[r²SCAN on HSE06 geometries] tetragonal GeO2, Ag replacing Ge (AgGe), charge -1, spin 1, about D2h symmetry, nucleus: Ge with 6 O at 1.82 to 1.93 Å, 2.91 Å from the atom with the most spin, mean of 2 alike (remark: the isotropic part lacks core polarization): isotropic ⁷³Ge hyperfine coupling a = 5.18 MHz, axial ⁷³Ge hyperfine coupling b (A∥ = a + 2b) = -0.08 MHz
[PBEsol on HSE06 geometries] Ge, substitutional Cr atom (CrGe), at the measured lattice, charge -1, spin 3/2, about C3v symmetry, nucleus: Ge with 4 Ge at 2.43 to 2.46 Å, 3.96 Å from the atom with the most spin, mean of 3 alike (remark: may be spin-contaminated; sensitive to the k-mesh; rough, as it's sensitive to the k-mesh; the isotropic part lacks core polarization): isotropic ⁷³Ge hyperfine coupling a = -2.86 MHz, axial ⁷³Ge hyperfine coupling b (A∥ = a + 2b) = 0.08 MHz
[HSE06] hexagonal La2O3, F replacing O adjacent to Ge replacing La (FO–GeLa), charge +1, spin 1/2, on the O site with 6 La at a mean 2.73 Å, about Cs symmetry, nucleus: Ge with 4 O at 1.88 to 1.93 Å, part of the defect and with the most spin (remark: this charge is never the stable one; the isotropic part lacks core polarization): isotropic ⁷³Ge hyperfine coupling a = -692 MHz, axial ⁷³Ge hyperfine coupling b (A∥ = a + 2b) = -12.5 MHz
[DD-PBE0 on HSE06 geometries] zinc-blende SiGe (F-43m, no. 216), Sn replacing Ge adjacent to a Si vacancy (SnGe–VSi), an ordered alloy, charge -1, spin 1/2, about Cs symmetry, nucleus: Ge with 3 Si at 2.40 to 2.46 Å and 1 Sn at 2.94 Å, 3.75 Å from the atom with the most spin (remark: sensitive to the k-mesh; rough, as it's sensitive to the k-mesh; the isotropic part lacks core polarization): isotropic ⁷³Ge hyperfine coupling a = 20.5 MHz, axial ⁷³Ge hyperfine coupling b (A∥ = a + 2b) = 1.04 MHz